At the r²SCAN+rVV10 level, BaSr5S6 [C2/m] shows a vibrational Helmholtz free energy at 50 K of 29 meV per atom, a vibrational Helmholtz free energy at 100 K of 25 meV per atom, a vibrational Helmholtz free energy at 200 K of 5 meV per atom, a vibrational Helmholtz free energy at 298 K of -26 meV per atom, a vibrational Helmholtz free energy at 600 K of -163 meV per atom and a vibrational Helmholtz free energy at 1000 K of -405 meV per atom.
At the r2SCAN meta-GGA level, WSnCaO$_{6}$ [P$\bar{3}$1c] (temp. 600 K) shows a median mean free path of heat-carrying phonons of 11 nm, a κ-weighted median phonon speed of 2.6 km/s and a median heat-carrier lifetime of 5.0 ps.
According to HSE06 hybrid DFT, AlMnSi [Pnma] has a clamped-ion dielectric permittivity ε(∞) of 16.8, a refraction index of 4.10, an optical birefringence of 0.047, a below-bandgap Fresnel reflectance of 0.369 and an optical polarizability of 7.13 Å³ per formula unit.
At the r²SCAN+rVV10 level, IrBa$_{6}$P$_{2}$Br$_{3}$ [C2/m] (temp. 300 K) shows a κ$_{ph}$ of 1.4 W/m-K, an isotopically pure lattice thermal conductivity of 1.4 W/m-K, a κ$_{ph}$ with boundary scattering for 100 nm grains of 1.1 W/m-K, a lattice heat diffusivity of 1.2 mm²/s, an isochoric volumetric heat capacity of 1.13 MJ/(m³ K) and a heat-capacity-weighted anharmonic linewidth-to-frequency ratio in percent of 1.7.
At the HSE06 + spin-orbit coupling level, n-type carriers in AlKTe$_{2}$ [I4/mcm] shows a largest ratio of power factor to scattering time at 300 K with a thermopower of at least 100 μV/K in magnitude of 2.4 ×10¹⁰ W/(m K² s) and a largest ratio of power factor to scattering time at 600 K with a thermopower of at least 100 μV/K in magnitude of 12 ×10¹⁰ W/(m K² s).
According to HSE06 hybrid DFT, AlK$_{3}$Cs$_{6}$Sb$_{4}$ [P6$_{3}$/mmc] has a clamped-ion dielectric permittivity ε(∞) of 5.90, a refraction index of 2.43, an optical birefringence of 0.258, a below-bandgap Fresnel reflectance of 0.174 and an optical polarizability of 88.1 Å³ per formula unit.
At the HSE06 + spin-orbit coupling level, holes in scheelite-type NaTcO4 [I41/a] shows a maximum PF/τ at 300 K of 18 ×10¹⁰ W/(m K² s), a maximum PF/τ at 600 K of 29 ×10¹⁰ W/(m K² s) and a maximum PF/τ at 900 K of 33 ×10¹⁰ W/(m K² s).
At the r2SCAN meta-GGA level, CuSb$_{3}$P$_{6}$O$_{24}$ [R3] (temp. 600 K) shows a κ$_{ph}$ of 1.3 W/m-K, an isotopically pure lattice thermal conductivity of 1.3 W/m-K, a κ$_{ph}$ with boundary scattering for 100 nm grains of 1.3 W/m-K, a lattice heat diffusivity of 0.48 mm²/s, an isochoric volumetric heat capacity of 2.76 MJ/(m³ K) and a heat-capacity-weighted anharmonic linewidth-to-frequency ratio in percent of 5.5.